First-principles data

- TiAg3 (Pmmn): EAM (force field) GH 32.30 GPa, Hill Young's modulus EH 88.24 GPa, highest zone-center phonon frequency of the computed cell 213.8 cm^-1, Poisson's ratio (Hill) 0.366, polycrystalline longitudinal sound velocity 4.148 km s⁻¹, aggregate shear-wave velocity VS 1.907 km s⁻¹
- LaCeCu2Si2 (P-6m2), 2 + 2 superlattice: MACE-MPA-0 (machine-learned potential) GH 35.35 GPa, Hill Young's modulus EH 90.56 GPa, Poisson's ratio (Hill) 0.281, polycrystalline longitudinal sound velocity 4.337 km s⁻¹, aggregate shear-wave velocity VS 2.394 km s⁻¹, Debye temperature (elastic) 289.1 K
- Cs2Zn2AsP (P-6m2), 1 + 1 superlattice: PET-OMAD-S (machine-learned potential) GH 23.71 GPa, Hill Young's modulus EH 57.49 GPa, highest zone-center phonon frequency of the computed cell 281.7 cm^-1, Poisson's ratio (Hill) 0.212, polycrystalline longitudinal sound velocity 3.656 km s⁻¹, aggregate shear-wave velocity VS 2.209 km s⁻¹
- Ir4In3Pb3 (P2/m, monoclinic), 1 + 1 superlattice: PET-OMAD-S (machine-learned potential) GH 38.00 GPa, Hill Young's modulus EH 103.6 GPa, Poisson's ratio (Hill) 0.363, polycrystalline longitudinal sound velocity 3.539 km s⁻¹, aggregate shear-wave velocity VS 1.640 km s⁻¹, Debye temperature (elastic) 201.3 K
- MnPdAl2 (P4/mmm, tetragonal): MACE-MPA-0 (machine-learned potential) (remark: doubtful: it relaxed to a cell whose proportions differ from the given one's by over 8%) GH 54.36 GPa, Hill Young's modulus EH 140.4 GPa, C11 200.3 GPa, C12 104.6 GPa, C13 102.8 GPa, C33 100.4 GPa
- ZnSiSbAs (C2, monoclinic), 3 + 3 superlattice: PET-OMat-S (machine-learned potential) GH 32.78 GPa, Hill Young's modulus EH 82.14 GPa, Poisson's ratio (Hill) 0.253, polycrystalline longitudinal sound velocity 4.550 km s⁻¹, aggregate shear-wave velocity VS 2.616 km s⁻¹, Debye temperature (elastic) 295.2 K
- Ag2AlGaS4 (P222_1, orthorhombic), 2 + 2 superlattice: PET-OMAD-S+D3(BJ) (machine-learned potential) GH 16.02 GPa, Hill Young's modulus EH 44.91 GPa, Poisson's ratio (Hill) 0.402, polycrystalline longitudinal sound velocity 4.636 km s⁻¹, aggregate shear-wave velocity VS 1.880 km s⁻¹, Debye temperature (elastic) 232.8 K
- Nb2IrPtSi2 (Pmc2_1, orthorhombic), 1 + 1 superlattice: PET-OMat-S (machine-learned potential) GH 102.6 GPa, Hill Young's modulus EH 267.7 GPa, highest zone-center phonon frequency of the computed cell 417.9 cm^-1, Poisson's ratio (Hill) 0.304, polycrystalline longitudinal sound velocity 5.644 km s⁻¹, aggregate shear-wave velocity VS 2.995 km s⁻¹
- HfScGa4 (Pmmm), 1 + 1 superlattice: SevenNet-0 (machine-learned potential) GH 15.07 GPa, Hill Young's modulus EH 43.10 GPa, Poisson's ratio (Hill) 0.430, polycrystalline longitudinal sound velocity 3.958 km s⁻¹, aggregate shear-wave velocity VS 1.386 km s⁻¹, Debye temperature (elastic) 179.9 K
- MgYCuAsP (P3m1, trigonal), 2 + 2 superlattice: r2SCAN meta-GGA GH 49.91 GPa, Hill Young's modulus EH 124.2 GPa, C11 165.1 GPa, C12 47.58 GPa, C13 48.11 GPa, C33 118.5 GPa
- Rh8CuNi (P4/nmm, tetragonal), 2 + 2 superlattice: MACE-MPA-0 (machine-learned potential) GH 114.7 GPa, Hill Young's modulus EH 296.8 GPa, Poisson's ratio (Hill) 0.294, polycrystalline longitudinal sound velocity 5.853 km s⁻¹, aggregate shear-wave velocity VS 3.162 km s⁻¹, Debye temperature (elastic) 439.2 K
- Pb2SeS (P4/mmm), 1 + 1 superlattice: PET-MAD-S 1.6 (machine-learned potential) GH 24.96 GPa, Hill Young's modulus EH 64.55 GPa, Poisson's ratio (Hill) 0.293, polycrystalline longitudinal sound velocity 3.319 km s⁻¹, aggregate shear-wave velocity VS 1.795 km s⁻¹, Debye temperature (elastic) 196.0 K
- CoIrNiPtCu6 (Pm, monoclinic), 1 + 1 superlattice: PET-OMat-S (machine-learned potential) GH 72.01 GPa, Hill Young's modulus EH 189.6 GPa, highest zone-center phonon frequency of the computed cell 258.7 cm^-1, Poisson's ratio (Hill) 0.316, polycrystalline longitudinal sound velocity 4.743 km s⁻¹, aggregate shear-wave velocity VS 2.458 km s⁻¹
- TaFe2Ni2Zn (P-4m2, tetragonal), 2 + 2 superlattice: MACE-MPA-0 (machine-learned potential) GH 79.73 GPa, Hill Young's modulus EH 208.2 GPa, Poisson's ratio (Hill) 0.306, polycrystalline longitudinal sound velocity 5.229 km s⁻¹, aggregate shear-wave velocity VS 2.766 km s⁻¹, Debye temperature (elastic) 395.3 K
- Y4Zn2MgAl (P4/mmm, tetragonal), 1 + 1 superlattice: PET-OMAD-S (machine-learned potential) GH 29.48 GPa, Hill Young's modulus EH 74.72 GPa, C11 76.11 GPa, C12 41.70 GPa, C13 45.05 GPa, C33 66.68 GPa
- HfTiIr2 (P4/mmm, tetragonal), 1 + 1 superlattice: SevenNet-l3i5 (machine-learned potential) GH 48.46 GPa, Hill Young's modulus EH 135.0 GPa, C11 262.5 GPa, C12 160.8 GPa, C13 185.1 GPa, C33 322.9 GPa
- Si2SnGe (P-4m2, tetragonal), 1 + 1 superlattice: WC GH 45.22 GPa, Hill Young's modulus EH 111.7 GPa, Poisson's ratio (Hill) 0.235, Vickers hardness HV from an empirical formula 6.828 GPa, polycrystalline longitudinal sound velocity 5.535 km s⁻¹, aggregate shear-wave velocity VS 3.256 km s⁻¹
- Pd2NiPtSi2 (P-4m2, tetragonal), 1 + 1 superlattice: MACE-MPA-0 (machine-learned potential) GH 42.94 GPa, Hill Young's modulus EH 119.4 GPa, highest zone-center phonon frequency of the computed cell 436.8 cm^-1, Poisson's ratio (Hill) 0.390, polycrystalline longitudinal sound velocity 4.813 km s⁻¹, aggregate shear-wave velocity VS 2.043 km s⁻¹
- V2Ru4ZnSi (P4/mmm, tetragonal), 1 + 1 superlattice: PET-OMat-S (machine-learned potential) GH 111.1 GPa, Hill Young's modulus EH 288.7 GPa, Poisson's ratio (Hill) 0.300, polycrystalline longitudinal sound velocity 6.437 km s⁻¹, aggregate shear-wave velocity VS 3.443 km s⁻¹, Debye temperature (elastic) 483.4 K
- Sr2Fe2BiAsN (Cm), 1 + 1 superlattice: PET-OMat-S (machine-learned potential) (remark: not the ground state) GH 28.34 GPa, Hill Young's modulus EH 72.29 GPa, highest zone-center phonon frequency of the computed cell 789.5 cm^-1, Poisson's ratio (Hill) 0.276, polycrystalline longitudinal sound velocity 3.722 km s⁻¹, aggregate shear-wave velocity VS 2.072 km s⁻¹
- hexagonal close-packed Al: PET-MAD-S 1.6 (machine-learned potential) GH 30.12 GPa, Hill Young's modulus EH 80.92 GPa, C11 148.2 GPa, C12 75.10 GPa, C13 43.36 GPa, C33 155.7 GPa; vs experiment: Al (Fm-3m): Young's modulus 69 GPa (wire); Al (fcc, Fm-3m): shear modulus 26 GPa
- Fe3CuBi2Sb2Te4 (P1), 2 + 2 superlattice: SevenNet-0 (machine-learned potential) (remark: not the ground state; doubtful: it relaxed to a cell whose proportions differ from the given one's by over 8%) GH 5.47 GPa, Hill Young's modulus EH 15.15 GPa, Poisson's ratio (Hill) 0.386, polycrystalline longitudinal sound velocity 2.182 km s⁻¹, aggregate shear-wave velocity VS 0.940 km s⁻¹, Debye temperature (elastic) 100.2 K
- CaZnP (C2/m, monoclinic): PET-OMat-S (machine-learned potential) GH 28.42 GPa, Hill Young's modulus EH 72.86 GPa, Poisson's ratio (Hill) 0.282, polycrystalline longitudinal sound velocity 5.164 km s⁻¹, aggregate shear-wave velocity VS 2.846 km s⁻¹, Debye temperature (elastic) 339.5 K
- Zr6Ga2CN (Amm2), 2 + 2 superlattice: SevenNet-0 (machine-learned potential) GH 37.29 GPa, Hill Young's modulus EH 101.2 GPa, Poisson's ratio (Hill) 0.357, polycrystalline longitudinal sound velocity 4.999 km s⁻¹, aggregate shear-wave velocity VS 2.358 km s⁻¹, Debye temperature (elastic) 303.4 K